Computed values

Compound & Case & Functional & Remark & Result \\
\hline
Pca2₁ HfO2 with 12.5% Ce on the cation sites & (111) thin film, in-plane biaxial strain 0%, one Hf28Ce4O64 quasirandom supercell, homogeneous ferroelectric switching along the Pbcm path in which O²⁻ penetrates the cation planes & r2SCAN meta-GGA & the same calculation in r2SCAN+rVV10 missed its lab check; real films switch at far lower fields & theoretical intrinsic coercivity from the steepest slope of the polarization-reversal path, forward 17.0 MV/cm; intrinsic coercive field from the maximum slope of the switching path, backward 17.0 MV/cm \\
gaseous Rh(OMe) & name: methoxorhodium & binary-encounter-Bethe (BEB) theory on G0W0 levels//ωB97X-D3(BJ) & not checked against measurements & Maxwellian-averaged ionization rate coefficient at an electron temperature of 2 eV 9.2e-16 m³/s; Maxwellian-averaged ionization rate coefficient at an electron temperature of 3 eV 5.4e-15 m³/s; Maxwellian-averaged ionization rate coefficient at an electron temperature of 5 eV 2.6e-14 m³/s; Maxwellian-averaged ionization rate coefficient at an electron temperature of 10 eV 1.1e-13 m³/s \\
a free-standing (011) film of 12 cation layers cut from polar orthorhombic (Pca21) HfO2 & polar axis c, bare & r2SCAN+rVV10 & not checked against measurements; it may have no barrier to the lower form; only metastable & vacuum level step across the film (positive-polarization side minus negative-polarization side) -3.52 eV \\
Ga dangling bond back-bonded to three N atoms near the interface of SiO2 on the polar faces of GaN & 0.7 Å into the GaN from interface 1, the Ga face, (0001), of GaN against SiO2, total charge 0, reaction: Ga• + NH3 → Ga-NH2 + H & RPBE & one path at one site in one model; the released atom ends up bonded, not free; only one step of a longer route, starting from an intermediate; not checked against measurements & energy of the initial state with respect to the neutral dangling bond plus free NH3 -0.41 eV; apparent reaction barrier measured from the isolated neutral dangling bond and gaseous NH3 1.04 eV; FS energy referenced to the separated reactants, neutral dangling bond and gas-phase NH3 0.76 eV \\
zinc-blende GaAs & N-Ga pair (N(As)–Ga(As)), charge -1, spin 1/2, about C1 symmetry, nucleus: Ga with 1 Ga at 2.45 Å and 3 As at 2.47 to 2.50 Å, 2.45 Å from the atom with the most spin & HSE06 hybrid DFT & - & net spin within the atom's Voronoi cell 0.069 electrons; Ns↑ − Ns↓ in the atom's PAW sphere 0.016 electrons; l = 1 component of the spin population in the atom's PAW sphere 0.044 electrons; d-projected spin magnetization within the atom's PAW sphere 0.006 electrons \\
adsorbed Mg 6-mer on clean rutile-type TiO2(110) & unreacted with the surface & DFT (PBEsol) & the same calculation in r2SCAN+rVV10 missed its lab check; a larger cell may hold a lower, longer shape; rests on an intact structure that is metastable against reacting with the surface; depends on the slab's thickness & relative energy of the upright or heaped isomer with respect to the flat-lying isomer 0.06 eV \\
2H-WS2 (P63/mmc) with Te on 2.08% of the S sites (7.7×10²⁰ cm⁻³) & bulk layered crystal, periodic array of neutral dopants, at the undoped r2SCAN+rVV10 lattice & r2SCAN+rVV10 & not checked against measurements & mean normal strain (εxx + εyy + εzz)/3 on freeing the cell 0.425 %; stress-free strain along c 0.902 %; lattice strain perpendicular to the c axis upon cell relaxation 0.187 %; Δa/a per unit doping concentration 5.55 Å3; computed lattice-strain component of ΔEg upon doping 0.045 eV \\
amorphous InGaZnO4 generated with a cooling rate of 270 K/ps & O vacancy holding two H (charge +2) & r2SCAN meta-GGA & not checked against measurements; a learned potential made the glass; with the core hole its sign may differ; some sites include a lasting rearrangement of the glass & scatter (1σ) of the initial-state O 1s binding-energy shift among 8 sites, each averaged over the non-hydroxyl O within 4 Å of the defect, relative to the same atoms without it 0.10 eV \\
porous OSG low-k dielectric (SiCOH) with Si:CH3 = 3:2 (represented by Si27C18O45H54) & reaction Si-CH3 + H2S → Si-SH + CH4 of one molecule with one Si-CH3 bond, one site picked for a low-lying product, d(Si–C) = 1.84 Å, attacked Si bound to 3 O + 1 C, leaving C to 3 H + 1 Si, ∠Si–C–X = 109°, 111°, 113° & r2SCAN+rVV10 & this method missed its lab check on reaction energies; the glass is a bond-switching model & reaction energy E_rxn (w.r.t. the isolated molecule and bare glass, by-product outgassed, negative if downhill) -0.74 eV \\
W monomer on Ru(0001) with a quarter of the first-layer atoms replaced by Zr & - & r2SCAN+rVV10 & this method missed its lab check on metal adatoms; the added element's arrangement is assumed & ΔE_ads from the free atom (negative = exothermic) -7.418 eV \\
amorphous In-Ga-Zn oxide (In:Ga:Zn = 3:2:1) & O atom (neighbours In at 2.13 Å (which has 5 O), In at 2.29 Å (5 O), In at 2.32 Å (6 O), In at 2.33 Å (5 O); 2.4 Å from the defect) at an O vacancy (charge 0; the missing O was bonded to 3 In; nearest metals In at 1.9 Å, In at 1.9 Å, In at 2.5 Å, In at 3.0 Å and Ga at 3.4 Å), 1 eV broadening, energy scale calibrated to ZnO's measured peak & r2SCAN with a full core hole & such values missed their lab check; a learned potential made the glass & oxygen K-edge XAS onset (0.25 Mb cross-section threshold) 531.07 eV; O K-edge XAS centroid (528–548 eV) 537.98 eV; photon energy of the 1st of 5 absorption maxima at the oxygen K edge 532.4 eV; E_peak (O K-edge XAS, 2nd of 5 peaks) 535.3 eV; oxygen K-edge NEXAFS peak position (3rd peak out of 5) 537.8 eV; position of the 4th of 5 absorption peaks at the O K edge 541.0 eV \\
gaseous SbCl2(NHtBu) & name: (tert-butylamido)dichloroantimony & binary-encounter-Bethe (BEB) theory on G0W0 levels//ωB97X-D3(BJ) & not checked against measurements & total electron-impact ionization cross section at 10 eV 0.0810 Å²; total electron-impact ionization cross section at 12 eV 0.840 Å²; total electron-impact ionization cross section at 15 eV 3.80 Å²; total electron-impact ionization cross section at 20 eV 9.74 Å²; total electron-impact ionization cross section at 30 eV 17.9 Å²; total electron-impact ionization cross section at 50 eV 24.3 Å² \\
bare Mo(110) surface & surface Mo atom (bonded to H and 10 Mo; level with the adsorbate-free surface's top heavy atom; one of 2 alike) beside reacted NiCp2 (split into C10H9Ni (on Mo) and H (on Mo)), at a coverage of 0.89/nm² & r2SCAN on r2SCAN+rVV10 geometries & other products may be lower & Mo Bader charge (ground state) 0.11 e; Bader charge on Mo in the core-hole state, including the charge of the hole -0.34 e; range (max − min) of Mo 3d5/2 shifts over like atoms in the initial-state approximation 0.09 eV \\
fluorinated monoclinic ZrO2(001), with 7.5 bridging F per nm², after replacing 2.8 O per nm² by 2 F each & 1.07 nm² slab cell & HSE06//r2SCAN+rVV10 & a rebuilt layer, which a real surface needn't reach & E_HOMO of the slab's top half (vs. vacuum level) -10.07 eV; lowest empty level of the top half of the slab, measured from vacuum -4.43 eV \\
one oxygen atom introduced into the amorphous W2C structure & averaged over supercells, no ZPE correction & r2SCAN meta-GGA & not checked against measurements; an unconverged hop may be higher; a most stable site has a host atom moved to another place, and a lower one may have been missed; for H in metallic glasses such barriers are mostly above the measured ones; a learned potential made the glass & diffusion energy barrier 2.78 eV \\
the reaction cyclo[C(CH2CH3)(SiH)CHCHCHCH]* → cyclo[C(CH2CH3)(Si)CHCHCHCH]* + H* on Co/Si-terminated CoSi2(110) & - & optB88-vdW//rev-vdW-DF2 & the same calculation in rev-vdW-DF2 missed its lab check & barrier height from the adsorbed reactant to the transition state 0.62 eV \\
SnO2 with an amorphous structure & one Ne atom, min.-energy site, 1 cell, d(center–nearest atom) = 1.88 Å in pristine glass, min. contact d(Ne···O) = 2.38 Å & PBE0-D3(BJ) on r2SCAN+rVV10 geometries & not checked against measurements; a learned potential made the glass & incorporation energy E_inc (free-gas reference, negative means bound) 0.86 eV \\
MgZnO2 (Pmc21) with Ga on 12.5% of the Mg sites (2.6×10²¹ cm⁻³) & ordered alloy, periodic array of neutral dopants, at the undoped r2SCAN lattice, no spin-orbit coupling & LAK on r2SCAN geometries & the same calculation in HSE06 missed its lab check & computed band-gap change ΔEg for jellium electron doping of the pure host to the same carrier concentration -0.029 eV; optical bandgap increase of the undoped host with as many excess electrons in a homogeneous neutralizing background 1.556 eV; electron effective mass from the plasma frequency (undoped host in jellium, same n) 0.595 m0; unscreened ωp of the jellium-compensated pristine host at equal electron concentration 2.48 eV \\
Ni monomer at an A step (square microfacet) on Au(111) & - & DFT (PBEsol) & - & energy at the lower step edge relative to the terrace -0.960 eV \\
reaction Ti(N(CH3)2)3(Cp)* + H* → Ti(N(CH3)2)3* + CpH* on Si/Ti-terminated C54-TiSi2(131) (axes a < b < c) & - & optB88-vdW//rev-vdW-DF2 & the same calculation in rev-vdW-DF2 missed its lab check; an adsorbate's ring lies on the surface, and has nearly left its metal; only an estimate, as no saddle converged & activation energy relative to the separately adsorbed reactants 0.34 eV \\
oxygen-assisted abstraction NH3* + O* → NH2* + OH* on Ir(111) precovered with 9.7 O per nm² & slab cell with a surface area of 1.03 nm² & rev-vdW-DF2 & the layer rearranges into a higher form than its reference, and a lower one may exist; the search may have missed a lower arrangement of the layer & TS N···H distance (bond cleavage) 1.36 Å; d(H–O) at the transition state for the incipient bond 1.15 Å; imaginary frequency of the transition state (magnitude, rigid slab) 773 cm-1; transition-state net Bader charge of the adsorbate -0.51 e; zero-point energy correction to the forward activation energy -0.17 eV \\
the aqueous cleavage of the Si-N bond of SiF3-NHSi(NH2)3 (a cluster model of silicon nitride) by water & 3 further explicit waters, in pure water, associative path & LC-ωPBE-D3(BJ)/SMD//B3LYP-D4 & this method missed its lab check; the vibrations don't confirm a saddle & G_rel of the 1st TS (forming Si–O bond, 25 °C, zero at separated reactants) 22.3 kJ mol⁻¹ \\
chd adsorbed on Rh(111) precovered with 1.3 hfac per nm² & 1.57 nm² cell, chd: 1,3-cyclohexadiene, hfac: hexafluoroacetylacetonate & optB88-vdW//rev-vdW-DF2 & the same calculation in rev-vdW-DF2 missed its lab check on clean surfaces & adsorption energy (negative values indicate binding) -2.61 eV \\
GaSb:Ge (F-43m, [Ge] = 1.1×10²¹ cm⁻³, 6.25% of the Ga sublattice) & periodically arranged neutral dopants, cell fixed to the undoped r2SCAN+rVV10 one & r2SCAN meta-GGA & rough, as the carriers share unlike valleys & mean normal strain (εxx + εyy + εzz)/3 on freeing the cell 0.294 %; Δa/a per unit doping concentration 2.68 Å3 \\